DFT results

WC gives W substituting for Nb in C2N2NbZr3 (R-3m, No. 166) (1 in 4) (remark: doubtful: it includes the strain energy of another functional's geometry) a ΔE_sub of 1.32 eV.
PET-MAD-S 1.6 (machine-learned potential) gives Mg substituting for Sc in Ga5MoSc2 (I4mm, No. 107) (1 in 8) a ΔE_sub of 1.35 eV.
HSE06 hybrid DFT gives Nb substituting for Mo in Mo2S7Sn2Te (Cm, No. 8) (1 in 6) a ΔE_sub of -1.29 eV.
r2SCAN+D3(BJ) gives F substituting for O (2-fold site) in H4O4P2Zn (Pmma, No. 51) (1 in 16) a ΔE_sub of 2.37 eV.
r2SCAN-L gives Au substituting for Pd in MgSc4PdCu2 (R-3m) (1 in 4) (remark: doubtful: it includes the strain energy of another functional's geometry) a ΔE_sub of 0.12 eV.
MACE-MPA-0 (machine-learned potential) predicts that Hf substituting for La in double perovskite GeLa2MgO6 (1 in 8) has a ΔE_sub of 2.10 eV.
PET-MAD-S 1.6 (machine-learned potential) gives Ge substituting for Sb in Pt6CuSb (Fm-3m) (1 in 4) a ΔE_sub of -0.28 eV.
PET-OMat-S (machine-learned potential) gives Ta substituting for Nb in Hf3Mo2N6Nb (R3, No. 146) (1 in 4) a ΔE_sub of -0.10 eV.
DFT (PBEsol) gives Nb substituting for Ti in SiTi (Cmmm, No. 65) (1 in 16) a ΔE_sub of 0.43 eV.
MS-PBEl gives Li substituting for Ru in N2Ru (Pnnm, No. 58) (1 in 8) (remark: doubtful: it includes the strain energy of another functional's geometry) a ΔE_sub of -0.86 eV.
DFT (PBEsol) predicts that Ga substituting for Ge (4-fold site) in MnCo4Ge6 (I-42m) (1 in 18) has a ΔE_sub of -0.14 eV.
DFT (PBEsol) predicts that Gd substituting for La in LaCuO3 (R-3c) (1 in 8) has a ΔE_sub of 0.38 eV.
HSE06 hybrid DFT predicts that P substituting for Si (site 10 of 10) in SnSi10C (Pm) (1 in 40) (remark: doubtful: it includes the strain energy of another functional's geometry) has a ΔE_sub of -0.33 eV.
DFT (PBEsol) gives Ag substituting for Pt in CuIn4Pt2 (R-3m, No. 166) (1 in 8) a ΔE_sub of 1.20 eV.
HSE06 hybrid DFT predicts that Co substituting for Cu in CuPt7 (Fm-3m, No. 225) (1 in 4) (remark: doubtful: it includes the strain energy of another functional's geometry) has a ΔE_sub of -1.21 eV.
r2SCAN+D3(BJ)-ATM gives Bi substituting for Te (site 2 of 2) in Ga8SSe5Te2 (P1, No. 1) (1 in 4) (remark: doubtful: it includes the strain energy of another functional's geometry) a ΔE_sub of 1.34 eV.
vdW-DF2 gives P substituting for Ti in anatase TiO2 (I41/amd) (1 in 10) a ΔE_sub of 6.35 eV.
DFT (PBEsol) predicts that vanadium substituting for Al (site 2 of 2) in D022 Al3Ti (I4/mmm, No. 139) (1 in 27) has a ΔE_sub of 1.25 eV.
optPBE-vdW predicts that Ca substituting for Y (13-fold site) in MgY2 (P4/mmm, No. 123) (1 in 16) has a ΔE_sub of 0.21 eV.
r2SCAN meta-GGA gives Cd substituting for Si in sinoite (N2OSi2) (1 in 16) a ΔE_sub of 9.12 eV.
MS-B86bl predicts that Se substituting for Te (site 2 of 4) in Hg2STe2Zn (Cm, No. 8) (1 in 12) (remark: doubtful: it includes the strain energy of another functional's geometry) has a ΔE_sub of -0.17 eV.
r2SCAN meta-GGA gives Cu substituting for Au in Au2Ba5Ga (Fmmm, No. 69) (1 in 8) (remark: doubtful: it includes the strain energy of another functional's geometry) a ΔE_sub of 1.71 eV.
r2SCAN+rVV10 predicts that Ti substituting for W in Bi2O6W (Aea2, No. 41) (1 in 4) has a ΔE_sub of 1.07 eV.
optB88-vdW gives Cu substituting for Co in AlCCo2Y (Cmcm, No. 63) (1 in 12) (remark: doubtful: it includes the strain energy of another functional's geometry) a ΔE_sub of 0.75 eV.
DFT-LDA gives B substituting for C (site 2 of 3) in C5Ti4W4 (R3m, No. 160) (1 in 10) (remark: doubtful: it includes the strain energy of another functional's geometry) a ΔE_sub of 0.42 eV.
r2SCAN+rVV10 predicts that Cd substituting for Ta in NTa2 (P-31m, No. 162) (1 in 18) has a ΔE_sub of 3.29 eV.
MACE-MPA-0 (machine-learned potential) predicts that Se substituting for S (site 2 of 6) in Pb3Cd5S6Te2 (Cm) (1 in 12) has a ΔE_sub of 0.04 eV.
PET-MAD-S 1.6 (machine-learned potential) gives Al substituting for Sn in S4SnTi (Pnc2, No. 30) (1 in 4) a ΔE_sub of -1.48 eV.
r2SCAN meta-GGA predicts that Pd substituting for Au in AlAuCu (Ama2, No. 40) (1 in 12) has a ΔE_sub of -0.74 eV.
r2SCAN meta-GGA gives P substituting for As in As2ScY2 (P4/mbm, No. 127) (1 in 12) a ΔE_sub of -0.10 eV.
OFR2 gives Ge substituting for Si (next to 5 Ni and 4 Pt) in Ni3PtSi2 (P4mm, No. 99) (1 in 8) (remark: doubtful: it includes the strain energy of another functional's geometry) a ΔE_sub of 0.75 eV.
PET-OMat-S (machine-learned potential) gives Cr substituting for V in Zr2TiVC4 (R3m) (1 in 4) a ΔE_sub of 1.30 eV.